Crystal & Symmetry & Functional & Density of states within about 0.4 eV of the Fermi level [states/eV per atom] \\
\hline
Cr3 Pd1 & Pm-3n & DFT-HSE06 & 1.052 \\
Sr2Zn2GeSn & P-6m2 & DFT-PBEsol & 0.310 \\
TiCu6GeSe8 & I-4m2 & DFT (LDA) & 0.525 \\
Al1 Ge2 Pb1 Ti4 & P2/m & DFT-PBEsol & 0.572 \\